## amorphous Al57Si36P7 oxide
r²SCAN+rVV10 results
remark: a learned potential made the glass
mean Born charge (Al): 2.72 e
mean Born charge (O): -1.67 e
mean Born charge (P): 3.54 e
mean Born charge (Si): 3.13 e

## amorphous (HfO2)0.81(MgO)0.164(La2O3)0.026
r²SCAN+rVV10 results
remark: a learned potential made the glass
mean Born charge (Hf): 4.90 e
mean Born charge (La): 4.25 e
mean Born charge (Mg): 2.20 e
mean Born charge (O): -2.44 e

## amorphous Ge39Se61
r²SCAN+rVV10 results
remark: a learned potential made the glass
mean Born charge (Ge): 2.36 e
mean Born charge (Se): -1.51 e

## amorphous Hf55Lu34Al11 oxide
r²SCAN+rVV10 results
remark: a learned potential made the glass
mean Born charge (Al): 2.88 e
mean Born charge (Hf): 4.81 e
mean Born charge (Lu): 3.69 e
mean Born charge (O): -2.37 e

## amorphous (SiO2)0.473(Al2O3)0.183(HfO2)0.343
r²SCAN+rVV10 results
remark: a learned potential made the glass
mean Born charge (Al): 2.84 e
mean Born charge (Hf): 4.50 e
mean Born charge (O): -1.90 e
mean Born charge (Si): 3.34 e

## amorphous (Al2O3)0.325(Ta2O5)0.301(ZrO2)0.293(SiO2)0.081
r²SCAN+rVV10 results
remark: a learned potential made the glass
mean Born charge (Al): 3.08 e
mean Born charge (O): -2.20 e
mean Born charge (Si): 3.63 e
mean Born charge (Ta): 5.54 e
mean Born charge (Zr): 5.00 e

## amorphous (HfO2)0.648(SiO2)0.253(Y2O3)0.099
r²SCAN+rVV10 results
remark: a learned potential made the glass
mean Born charge (Hf): 4.79 e
mean Born charge (O): -2.25 e
mean Born charge (Si): 3.47 e
mean Born charge (Y): 3.88 e

## amorphous 62.5Si3N4-37.5AlN (mol%)
r²SCAN+rVV10 results
remark: a learned potential made the glass
mean Born charge (Al): 2.78 e
mean Born charge (N): -2.50 e
mean Born charge (Si): 3.27 e

## amorphous Al56Si30La14 oxide
r²SCAN+rVV10 results
remark: a learned potential made the glass
mean Born charge (Al): 2.77 e
mean Born charge (La): 3.93 e
mean Born charge (O): -1.85 e
mean Born charge (Si): 3.18 e

## amorphous Si0.52Al0.48O1.28N0.32
r²SCAN+rVV10 results
remark: a learned potential made the glass
mean Born charge (Al): 2.74 e
mean Born charge (N): -2.09 e
mean Born charge (O): -1.79 e
mean Born charge (Si): 3.14 e

## amorphous (Ta2O5)0.266(HfO2)0.38(SrO)0.19(ZrO2)0.165
r²SCAN+rVV10 results
remark: a learned potential made the glass
mean Born charge (Hf): 4.96 e
mean Born charge (O): -2.40 e
mean Born charge (Sr): 2.72 e
mean Born charge (Ta): 5.67 e
mean Born charge (Zr): 5.13 e

## amorphous (TiO2)0.89(SiO2)0.11
r²SCAN+rVV10 results
remark: a learned potential made the glass
mean Born charge (O): -2.52 e
mean Born charge (Si): 4.09 e
mean Born charge (Ti): 5.16 e

## amorphous Si0.82Al0.18O0.456N0.969
r²SCAN+rVV10 results
remark: a learned potential made the glass
mean Born charge (Al): 2.77 e
mean Born charge (N): -2.32 e
mean Born charge (O): -1.97 e
mean Born charge (Si): 3.23 e

## amorphous Zr oxynitride with 45% N
r²SCAN+rVV10 results
remark: a learned potential made the glass
mean Born charge (N): -3.49 e
mean Born charge (O): -2.82 e
mean Born charge (Zr): 5.10 e

## amorphous Si43N31H26 (at.%, mass density 1.986 g cm⁻³)
r²SCAN+rVV10 results
remark: a learned potential made the glass
mean Born charge (H): -0.31 e
mean Born charge (N): -2.52 e
mean Born charge (Si): 2.00 e

## amorphous In39Sn39Ge22 oxide
r²SCAN+rVV10 results
remark: a learned potential made the glass
mean Born charge (Ge): 3.59 e
mean Born charge (In): 3.36 e
mean Born charge (O): -2.04 e
mean Born charge (Sn): 4.07 e

## amorphous Ge9Sb15Te56S20
r²SCAN+rVV10 results
remark: a learned potential made the glass
mean Born charge (Ge): 2.74 e
mean Born charge (S): -2.18 e
mean Born charge (Sb): 3.09 e
mean Born charge (Te): -0.56 e

## amorphous Ga51Ge29W20 oxide
r²SCAN+rVV10 results
remark: a learned potential made the glass; the cells have voids
mean Born charge (Ga): 3.08 e
mean Born charge (Ge): 3.40 e
mean Born charge (O): -1.80 e
mean Born charge (W): 4.77 e

## amorphous Ge48Si12Se40
r²SCAN+rVV10 results
remark: a learned potential made the glass
mean Born charge (Ge): 1.15 e
mean Born charge (Se): -1.96 e
mean Born charge (Si): 1.80 e

## amorphous Si42Se58
r²SCAN+rVV10 results
remark: a learned potential made the glass
mean Born charge (Se): -1.21 e
mean Born charge (Si): 1.67 e

## amorphous Si0.53B0.25Sr0.22O0.793N0.574
r²SCAN+rVV10 results
remark: a learned potential made the glass
mean Born charge (B): 1.89 e
mean Born charge (N): -2.11 e
mean Born charge (O): -1.84 e
mean Born charge (Si): 3.12 e
mean Born charge (Sr): 2.48 e

## amorphous Ge21Te18S61
r²SCAN+rVV10 results
remark: a learned potential made the glass
mean Born charge (Ge): 2.64 e
mean Born charge (S): -1.13 e
mean Born charge (Te): 0.71 e

## amorphous AlO0.704N0.531
r²SCAN+rVV10 results
remark: a learned potential made the glass
mean Born charge (Al): 2.66 e
mean Born charge (N): -2.31 e
mean Born charge (O): -2.03 e

## amorphous (Ta2O5)0.379(BaO)0.262(GeO2)0.207(SiO2)0.152
r²SCAN+rVV10 results
remark: a learned potential made the glass
mean Born charge (Ba): 2.83 e
mean Born charge (Ge): 3.70 e
mean Born charge (O): -2.17 e
mean Born charge (Si): 3.64 e
mean Born charge (Ta): 5.54 e

## amorphous Ge10Te10Se80 (at.%)
r²SCAN+rVV10 results
remark: a learned potential made the glass
mean Born charge (Ge): 2.46 e
mean Born charge (Se): -0.39 e
mean Born charge (Te): 0.76 e

## amorphous Si0.61La0.39O1.381N0.283
r²SCAN+rVV10 results
remark: a learned potential made the glass
mean Born charge (La): 4.01 e
mean Born charge (N): -2.38 e
mean Born charge (O): -2.06 e
mean Born charge (Si): 3.20 e

## amorphous (In2O3)0.681(GeO2)0.319
r²SCAN+rVV10 results
remark: a learned potential made the glass
mean Born charge (Ge): 3.44 e
mean Born charge (In): 3.31 e
mean Born charge (O): -2.09 e

## amorphous (SnO2)0.461(In2O3)0.212(SiO2)0.327
r²SCAN+rVV10 results
remark: a learned potential made the glass
mean Born charge (In): 3.33 e
mean Born charge (O): -1.95 e
mean Born charge (Si): 3.36 e
mean Born charge (Sn): 3.98 e

## amorphous (SiO2)0.739(BaO)0.174(Al2O3)0.054(P2O5)0.033
r²SCAN+rVV10 results
remark: a learned potential made the glass
mean Born charge (Al): 2.70 e
mean Born charge (Ba): 2.60 e
mean Born charge (O): -1.69 e
mean Born charge (P): 3.46 e
mean Born charge (Si): 3.20 e

## amorphous (SnO2)0.602(SiO2)0.323(Al2O3)0.075
r²SCAN+rVV10 results
remark: a learned potential made the glass
mean Born charge (Al): 2.91 e
mean Born charge (O): -1.88 e
mean Born charge (Si): 3.40 e
mean Born charge (Sn): 3.94 e

## amorphous P10Se80Te10
r²SCAN+rVV10 results
remark: a learned potential made the glass
mean Born charge (P): 1.74 e
mean Born charge (Se): -0.38 e
mean Born charge (Te): 1.20 e

## amorphous Sb18Ge15Se67
r²SCAN+rVV10 results
remark: a learned potential made the glass
mean Born charge (Ge): 2.52 e
mean Born charge (Sb): 2.90 e
mean Born charge (Se): -1.34 e